1. ordered Ga0.5Al0.5Sb (space group Pmm2, orthorhombic): DFT (LDA) volume per atom 28.0 A^3/atom